Computed values

| formula | case | theory | remark | activation barrier from the start of the path [eV] |
|---|---|---|---|---|
| bare (0001) surface of β-Si₃N₄ | etch step HF(g) → F (on 1 Si) + H (on 1 N) (HF splitting its H-F bond, starting over Si and N), 1.50 nm² cell | r2SCAN+rVV10 | not checked against measurements; no saddle was found; the surface is metastable, as it has a lower form | 0.00 |